DFT results

cubic Li2RhAl (No. 216), averaged over orientations, single crystal with fully diffuse surfaces by r2SCAN + SOC + a Boltzmann size-effect model (remark: not checked against measurements; its bulk resistivity comes from a calculation that missed its lab check) => square-wire resistivity at 295 K and 5 nm linewidth 26.0 micro-ohm cm, square-wire resistivity at 295 K and 10 nm linewidth 16.7 micro-ohm cm, square-wire resistivity at 295 K and 20 nm linewidth 11.9 micro-ohm cm, square-wire resistivity at 295 K and 50 nm linewidth 9.16 micro-ohm cm
MgNiGe (Pnma), (100) top surface, current in that plane and perpendicular to [010], single crystal with fully diffuse surfaces by r2SCAN + a Boltzmann size-effect model (remark: not checked against measurements; its bulk resistivity comes from a calculation that missed its lab check) => square-wire resistivity at 295 K and 5 nm linewidth 45.1 micro-ohm cm, square-wire resistivity at 295 K and 10 nm linewidth 31.2 micro-ohm cm, square-wire resistivity at 295 K and 20 nm linewidth 23.9 micro-ohm cm
AuAl (P21/m), (110) top surface, current in that plane and perpendicular to [001], single crystal with fully diffuse surfaces by r2SCAN + a Boltzmann size-effect model (remark: not checked against measurements; its bulk resistivity comes from a calculation that missed its lab check) => square-wire resistivity at 295 K and 5 nm linewidth 56.7 micro-ohm cm, square-wire resistivity at 295 K and 10 nm linewidth 36.5 micro-ohm cm, square-wire resistivity at 295 K and 20 nm linewidth 26.5 micro-ohm cm
hexagonal CaPt5 (No. 191), (11-20) top surface, current along [0001], single crystal with fully diffuse surfaces by r2SCAN + a Boltzmann size-effect model (remark: not checked against measurements; its bulk resistivity comes from a calculation that missed its lab check) => square-wire resistivity at 295 K and 5 nm linewidth 20.4 micro-ohm cm, square-wire resistivity at 295 K and 10 nm linewidth 17.3 micro-ohm cm, square-wire resistivity at 295 K and 20 nm linewidth 15.4 micro-ohm cm
CuBe2 (Fd-3m), (111) top surface, current along [10-1], single crystal with fully diffuse surfaces by r2SCAN + a Boltzmann size-effect model (remark: not checked against measurements; its bulk resistivity comes from a calculation that missed its lab check) => square-wire resistivity at 295 K and 5 nm linewidth 27.7 micro-ohm cm, square-wire resistivity at 295 K and 10 nm linewidth 16.5 micro-ohm cm, square-wire resistivity at 295 K and 20 nm linewidth 10.7 micro-ohm cm
D022 Al3Ti (I4/mmm), (100) top surface, current along [010], single crystal with fully diffuse surfaces, D022 structure by r2SCAN + a Boltzmann size-effect model (remark: not checked against measurements; its bulk resistivity comes from a calculation that missed its lab check) => square-wire resistivity at 295 K and 5 nm linewidth 41.0 micro-ohm cm, square-wire resistivity at 295 K and 10 nm linewidth 25.3 micro-ohm cm, square-wire resistivity at 295 K and 20 nm linewidth 17.0 micro-ohm cm
tetragonal CaNiN (No. 131), averaged over orientations, single crystal with fully diffuse surfaces by PBEsol + a Boltzmann size-effect model (remark: not checked against measurements; its bulk resistivity comes from a calculation that missed its lab check) => square-wire resistivity at 295 K and 5 nm linewidth 279 micro-ohm cm, square-wire resistivity at 295 K and 10 nm linewidth 156 micro-ohm cm, square-wire resistivity at 295 K and 20 nm linewidth 93.6 micro-ohm cm, square-wire resistivity at 295 K and 50 nm linewidth 55.4 micro-ohm cm
L21 Cu2TiAl, averaged over orientations, single crystal with fully diffuse surfaces by PBEsol + a Boltzmann size-effect model (remark: not checked against measurements; its bulk resistivity comes from a calculation that missed its lab check) => square-wire resistivity at 295 K and 5 nm linewidth 38.7 micro-ohm cm, square-wire resistivity at 295 K and 10 nm linewidth 27.0 micro-ohm cm, square-wire resistivity at 295 K and 20 nm linewidth 21.3 micro-ohm cm, square-wire resistivity at 295 K and 50 nm linewidth 18.1 micro-ohm cm
Pd2B (Pnnm), (010) top surface, current in that plane and perpendicular to [001], single crystal with fully diffuse surfaces by r2SCAN + a Boltzmann size-effect model (remark: not checked against measurements; its bulk resistivity comes from a calculation that missed its lab check) => square-wire resistivity at 295 K and 5 nm linewidth 38.6 micro-ohm cm, square-wire resistivity at 295 K and 10 nm linewidth 23.6 micro-ohm cm, square-wire resistivity at 295 K and 20 nm linewidth 16.2 micro-ohm cm
CaCu5-type SrCu5 (No. 191), (10-11) top surface, current in that plane and perpendicular to [-12-10], single crystal with fully diffuse surfaces by r2SCAN + a Boltzmann size-effect model (remark: not checked against measurements; its bulk resistivity comes from a calculation that missed its lab check) => square-wire resistivity at 295 K and 5 nm linewidth 38.5 micro-ohm cm, square-wire resistivity at 295 K and 10 nm linewidth 24.4 micro-ohm cm, square-wire resistivity at 295 K and 20 nm linewidth 17.3 micro-ohm cm
CsCl-type LiAg (No. 221), averaged over orientations, single crystal with fully diffuse surfaces by r2SCAN + SOC + a Boltzmann size-effect model (remark: not checked against measurements; its bulk resistivity comes from a calculation that missed its lab check) => square-wire resistivity at 295 K and 5 nm linewidth 28.0 micro-ohm cm, square-wire resistivity at 295 K and 10 nm linewidth 17.9 micro-ohm cm, square-wire resistivity at 295 K and 20 nm linewidth 12.7 micro-ohm cm, square-wire resistivity at 295 K and 50 nm linewidth 9.61 micro-ohm cm
cubic LiCu2Ge (No. 225), averaged over orientations, single crystal with fully diffuse surfaces by r2SCAN + a Boltzmann size-effect model (remark: not checked against measurements; its bulk resistivity comes from a calculation that missed its lab check) => square-wire resistivity at 295 K and 5 nm linewidth 25.3 micro-ohm cm, square-wire resistivity at 295 K and 10 nm linewidth 16.2 micro-ohm cm, square-wire resistivity at 295 K and 20 nm linewidth 11.5 micro-ohm cm, square-wire resistivity at 295 K and 50 nm linewidth 8.75 micro-ohm cm
cubic LiPt7 (No. 225), (001) top surface, current in that plane and perpendicular to [110], single crystal with fully diffuse surfaces by r2SCAN + a Boltzmann size-effect model (remark: not checked against measurements; its bulk resistivity comes from a calculation that missed its lab check) => square-wire resistivity at 295 K and 5 nm linewidth 19.5 micro-ohm cm, square-wire resistivity at 295 K and 10 nm linewidth 15.6 micro-ohm cm, square-wire resistivity at 295 K and 20 nm linewidth 13.4 micro-ohm cm
B2 RhZn, (001) top surface, current in that plane and perpendicular to [100], single crystal with fully diffuse surfaces by r2SCAN + a Boltzmann size-effect model (remark: not checked against measurements; its bulk resistivity comes from a calculation that missed its lab check) => square-wire resistivity at 295 K and 5 nm linewidth 21.0 micro-ohm cm, square-wire resistivity at 295 K and 10 nm linewidth 12.9 micro-ohm cm, square-wire resistivity at 295 K and 20 nm linewidth 8.70 micro-ohm cm
rocksalt TaC (No. 225), (001) top surface, current along [110], single crystal with fully diffuse surfaces by r2SCAN + a Boltzmann size-effect model (remark: not checked against measurements; its bulk resistivity comes from a calculation that missed its lab check; the phonons aren't converged) => square-wire resistivity at 295 K and 5 nm linewidth 34.6 micro-ohm cm, square-wire resistivity at 295 K and 10 nm linewidth 27.3 micro-ohm cm, square-wire resistivity at 295 K and 20 nm linewidth 23.9 micro-ohm cm
cubic ScNi (No. 221), (111) top surface, current in that plane and perpendicular to [10-1], single crystal with fully diffuse surfaces by r2SCAN + a Boltzmann size-effect model (remark: not checked against measurements; its bulk resistivity comes from a calculation that missed its lab check) => square-wire resistivity at 295 K and 5 nm linewidth 24.1 micro-ohm cm, square-wire resistivity at 295 K and 10 nm linewidth 15.8 micro-ohm cm, square-wire resistivity at 295 K and 20 nm linewidth 11.8 micro-ohm cm
tetragonal Pt5AgSi (No. 123), (111) top surface, current along [1-10], single crystal with fully diffuse surfaces by r2SCAN + a Boltzmann size-effect model (remark: not checked against measurements; its bulk resistivity comes from a calculation that missed its lab check) => square-wire resistivity at 295 K and 5 nm linewidth 26.1 micro-ohm cm, square-wire resistivity at 295 K and 10 nm linewidth 19.4 micro-ohm cm, square-wire resistivity at 295 K and 20 nm linewidth 15.9 micro-ohm cm
tetragonal ScNi2Si2 (No. 139), averaged over orientations, single crystal with fully diffuse surfaces by PBEsol + a Boltzmann size-effect model (remark: not checked against measurements; its bulk resistivity comes from a calculation that missed its lab check) => square-wire resistivity at 295 K and 5 nm linewidth 36.1 micro-ohm cm, square-wire resistivity at 295 K and 10 nm linewidth 26.2 micro-ohm cm, square-wire resistivity at 295 K and 20 nm linewidth 21.2 micro-ohm cm, square-wire resistivity at 295 K and 50 nm linewidth 18.4 micro-ohm cm
B2 MgRh, (111) top surface, current in that plane and perpendicular to [10-1], single crystal with fully diffuse surfaces by r2SCAN + a Boltzmann size-effect model (remark: not checked against measurements; its bulk resistivity comes from a calculation that missed its lab check) => square-wire resistivity at 295 K and 5 nm linewidth 18.8 micro-ohm cm, square-wire resistivity at 295 K and 10 nm linewidth 11.6 micro-ohm cm, square-wire resistivity at 295 K and 20 nm linewidth 7.88 micro-ohm cm
CrB-type ZrAl, (101) top surface, current in that plane and perpendicular to [10-1], single crystal with fully diffuse surfaces by r2SCAN + a Boltzmann size-effect model (remark: not checked against measurements; its bulk resistivity comes from a calculation that missed its lab check) => square-wire resistivity at 295 K and 5 nm linewidth 101 micro-ohm cm, square-wire resistivity at 295 K and 10 nm linewidth 74.2 micro-ohm cm, square-wire resistivity at 295 K and 20 nm linewidth 61.4 micro-ohm cm
Au2Be (I4/mmm), averaged over orientations, single crystal with fully diffuse surfaces by r2SCAN + SOC + a Boltzmann size-effect model (remark: not checked against measurements; its bulk resistivity comes from a calculation that missed its lab check) => square-wire resistivity at 295 K and 5 nm linewidth 27.5 micro-ohm cm, square-wire resistivity at 295 K and 10 nm linewidth 18.5 micro-ohm cm, square-wire resistivity at 295 K and 20 nm linewidth 13.9 micro-ohm cm, square-wire resistivity at 295 K and 50 nm linewidth 11.3 micro-ohm cm
phi-AgIn2 (No. 140), averaged over orientations, single crystal with fully diffuse surfaces by r2SCAN + SOC + a Boltzmann size-effect model (remark: not checked against measurements; its bulk resistivity comes from a calculation that missed its lab check) => square-wire resistivity at 295 K and 5 nm linewidth 32.8 micro-ohm cm, square-wire resistivity at 295 K and 10 nm linewidth 23.0 micro-ohm cm, square-wire resistivity at 295 K and 20 nm linewidth 18.1 micro-ohm cm, square-wire resistivity at 295 K and 50 nm linewidth 15.3 micro-ohm cm
Cu2HfIn (Fm-3m), averaged over orientations, single crystal with fully diffuse surfaces by r2SCAN + SOC + a Boltzmann size-effect model (remark: not checked against measurements; its bulk resistivity comes from a calculation that missed its lab check) => square-wire resistivity at 295 K and 5 nm linewidth 38.2 micro-ohm cm, square-wire resistivity at 295 K and 10 nm linewidth 25.3 micro-ohm cm, square-wire resistivity at 295 K and 20 nm linewidth 18.8 micro-ohm cm, square-wire resistivity at 295 K and 50 nm linewidth 15.2 micro-ohm cm
tetragonal Cu2As (No. 129), (001) top surface, current in that plane and perpendicular to [100], single crystal with fully diffuse surfaces by r2SCAN + a Boltzmann size-effect model (remark: not checked against measurements; its bulk resistivity comes from a calculation that missed its lab check) => square-wire resistivity at 295 K and 5 nm linewidth 28.2 micro-ohm cm, square-wire resistivity at 295 K and 10 nm linewidth 20.1 micro-ohm cm, square-wire resistivity at 295 K and 20 nm linewidth 16.0 micro-ohm cm